Crystal; Symmetry; System; measured; Method; Remark; Result
wolframite-type ScNbO4; P2/c; +2% biaxial strain in the (001) plane; -; HSE06+BSE; -; "Eb^exc of the direct-exciton ground state 0.642 eV; lowest bright exciton energy 4.590 eV; refractive index n at 589 nm with electron-hole interaction 2.343"
monoclinic silica; No. 9; -; "refractive index 1.47 (tridymite, at 589 nm, average over directions); SiO2 (α-quartz, P3121): exciton binding energy 0.6 eV (single crystal, approximate, absorption edge minus first exciton peak)"; HSE06+BSE; -; "Eb^exc of the direct-exciton ground state 1.303 eV; refractive index n at 589 nm with electron-hole interaction 1.538"
tetragonal LaYO2Se; No. 107; -; -; HSE06+BSE; doubtful; "Eb^exc of the direct-exciton ground state 0.446 eV; lowest bright exciton energy 3.072 eV; refractive index n at 589 nm with electron-hole interaction 2.582"
vacancy-ordered double perovskite cesium hexachlorogermanate; -; -; refractive index 1.68 (I1_1, at 589 nm); evGW+BSE; -; "Eb^exc of the direct-exciton ground state 1.811 eV; lowest bright exciton energy 5.051 eV; refractive index n at 589 nm with electron-hole interaction 1.646"
triclinic CsMgBeBr5; No. 1; -; -; HSE06+BSE; -; "Eb^exc of the direct-exciton ground state 0.804 eV; lowest bright exciton energy 4.778 eV; refractive index n at 589 nm with electron-hole interaction 1.842"
monoclinic YSeO3F; No. 11; uniaxial strain ∥ [100]: -1.5%; -; G0W0+BSE; -; "Eb^exc of the direct-exciton ground state 1.603 eV; lowest bright exciton energy 5.176 eV; refractive index n at 589 nm with electron-hole interaction 1.758"
TlSbF4; C2; -; -; HSE06+BSE; -; "Eb^exc of the direct-exciton ground state 1.039 eV; lowest bright exciton energy 4.154 eV; refractive index n at 589 nm with electron-hole interaction 1.970"
orthorhombic BaBiO2Cl; No. 63; -; -; HSE06+BSE; -; "Eb^exc of the direct-exciton ground state 0.863 eV; refractive index n at 589 nm with electron-hole interaction 2.141"
trigonal strontium metatantalate; No. 162; -; -; HSE06+BSE; -; "Eb^exc of the direct-exciton ground state 1.112 eV; lowest bright exciton energy 4.459 eV; refractive index n at 589 nm with electron-hole interaction 2.169"
orthorhombic K2MgH3F; No. 71; (001) biaxial strain, ε∥ = +2%, ε⊥ = 0; -; HSE06+BSE; -; "Eb^exc of the direct-exciton ground state 0.879 eV; lowest bright exciton energy 4.056 eV; refractive index n at 589 nm with electron-hole interaction 1.878"
cubic InTaF6; No. 225; -; -; HSE06+BSE; -; "Eb^exc of the direct-exciton ground state 1.703 eV; refractive index n at 589 nm with electron-hole interaction 1.730"
orthorhombic BaCu3O4; No. 65; uniaxial strain ∥ [001]: +4.5%; -; HSE06+BSE; -; "Eb^exc of the direct-exciton ground state 0.824 eV; lowest bright exciton energy 2.850 eV"